G₀W₀@r2SCAN predicts that Na2ThSb2 [P-3m1, No. 164] (start: r²SCAN) has a minimum direct band gap Eg (G0W0 on r2SCAN) of 1.72 eV and a r2SCAN-based G0W0 direct–fundamental gap difference of 0.54 eV.